Calculated properties

Task: estimate the r²SCAN with HSE06 band edges + a hydrogenic model with r²SCAN's band mass result for the boron interstitial in anatase TiO₂ (growth conditions chosen to minimise the dopant's formation energy, B chemical potential -0.57 eV referenced to the element) (remark: a lower state may be missing; not checked against measurements).
Answer: charge-state +2 formation energy (EF at the VB maximum) -6.19 eV, charge-state +1 formation energy (EF at the VB maximum) -2.58 eV and charge-state 0 formation energy (EF at the VB maximum) 1.05 eV

Q: What does HSE06 give for interstitial N in MgO (space group Fm-3m) (with the pure elements as reservoirs) (remark: a lower state may be missing; the guest may have taken a host atom's site; not checked against measurements)?
A: The charge-state -3 formation energy (EF at the VB maximum) is 23.03 eV.

Q: What does r²SCAN with HSE06 band edges give for a boron dopant on a silicon site in α-Si₃N₄ (Wyckoff position 6c, coordinated by 4 N at an average distance of 1.73 Å, most favourable growth conditions, Δμ_B = -1.72 eV and Δμ_Si = -1.6 eV relative to the elemental phases) (remark: not checked against measurements)?
A: The charge-state -1 formation energy (EF at the VB maximum) is 4.30 eV and the formation energy (EF = Eg/2) is 1.24 eV.

Q: What does r²SCAN with HSE06 band edges give for a gadolinium dopant on a silicon site in zinc blende Ge₀.₅Si₀.₅ (Δμ_Gd = 0 eV, Δμ_Si = 0 eV, relative to the elemental phases) (remark: not converged with the cell's size; the guest's 4f shell is frozen; not checked against measurements)?
A: The charge-state +1 formation energy (EF at the VB maximum) is 1.48 eV, the charge-state 0 formation energy (EF at the VB maximum) is 1.86 eV, the charge-state -1 formation energy (EF at the VB maximum) is 2.36 eV and the formation energy (EF = Eg/2) is 1.81 eV.

Task: estimate the r²SCAN with HSE06 band edges result for a ruthenium dopant on a strontium site in cubic TiSrO₃ (best-case growth conditions for incorporation, μ_Ru = 0 eV and μ_Sr = -5.46 eV with the elemental standard states as zero) (remark: not checked against measurements).
Answer: charge-state +4 formation energy (EF at the VB maximum) -3.95 eV, charge-state +3 formation energy (EF at the VB maximum) -3.07 eV, charge-state +2 formation energy (EF at the VB maximum) -1.96 eV, charge-state +1 formation energy (EF at the VB maximum) -0.14 eV, charge-state 0 formation energy (EF at the VB maximum) 2.14 eV and charge-state -1 formation energy (EF at the VB maximum) 5.42 eV

Q: What does r²SCAN with HSE06 band edges give for interstitial Pd in C (space group Fd-3m) (in the growth that favours it most, with chemical potentials relative to the elements of 0 eV for Pd) (remark: a lower state may be missing; not converged with the cell's size; not checked against measurements)?
A: The charge-state +1 formation energy (EF at the VB maximum) is 20.25 eV, the charge-state 0 formation energy (EF at the VB maximum) is 21.85 eV, the charge-state -1 formation energy (EF at the VB maximum) is 25.15 eV, the charge-state -2 formation energy (EF at the VB maximum) is 30.07 eV and the formation energy (EF = Eg/2) is 21.85 eV.

Q: What does r²SCAN+rVV10 with HSE06 band edges give for a lithium dopant on an indium site in InP (best-case growth conditions for incorporation, μ_Li = -1.12 eV and μ_In = -0.57 eV with the elemental standard states as zero) (remark: not checked against measurements)?
A: The charge-state -2 formation energy (EF at the VB maximum) is 3.18 eV and the formation energy (EF = Eg/2) is 1.77 eV.

Q: What does r²SCAN with HSE06 band edges give for the iron interstitial in α-Al₂O₃ (space group R3̄c) (growth conditions chosen to minimise the dopant's formation energy, Fe chemical potential 0 eV referenced to the element) (remark: a lower state may be missing; the defect may not keep this charge in a larger cell; an unsure finite-size correction; not checked against measurements)?
A: The charge-state +5 formation energy (EF at the VB maximum) is -4.43 eV.

Q: What does HSE06 give for the molybdenum interstitial in monoclinic HfO₂ (Δμi = 0 for all elements, relative to the elemental phases) (remark: a lower state may be missing; a hybrid suits this metal reservoir poorly; not checked against measurements)?
A: The charge-state +1 formation energy (EF at the VB maximum) is 1.91 eV and the charge-state 0 formation energy (EF at the VB maximum) is 6.31 eV.

Task: estimate the r²SCAN+rVV10 with HSE06 band edges result for Al on Mo's site in 2H-MoTe2 (space group P63/mmc) (in the growth that favours it most, with chemical potentials relative to the elements of -1.28 eV for Al and -0.86 eV for Mo) (remark: not checked against measurements).
Answer: charge-state 0 formation energy (EF at the VB maximum) 2.62 eV, charge-state -1 formation energy (EF at the VB maximum) 3.12 eV, charge-state -2 formation energy (EF at the VB maximum) 4.08 eV, charge-state -3 formation energy (EF at the VB maximum) 5.42 eV and formation energy (EF = Eg/2) 2.52 eV

Task: estimate the r²SCAN with HSE06 band edges result for the silicon interstitial in zinc blende BN (growth conditions chosen to minimise the dopant's formation energy, Si chemical potential 0 eV referenced to the element) (remark: a lower state may be missing; the guest may have taken a host atom's site; an unsure finite-size correction; not checked against measurements).
Answer: charge-state +2 formation energy (EF at the VB maximum) 7.55 eV and formation energy (EF = Eg/2) 13.34 eV

Q: What does r²SCAN with HSE06 band edges give for the hydrogen interstitial in rhombohedral AlLaO₃ (space group R3̄c) (growth conditions chosen to minimise the dopant's formation energy, H chemical potential -0.71 eV referenced to the element) (remark: a lower state may be missing; not checked against measurements)?
A: The charge-state +1 formation energy (EF at the VB maximum) is -0.86 eV, the charge-state -1 formation energy (EF at the VB maximum) is 7.56 eV and the formation energy (EF = Eg/2) is 1.80 eV.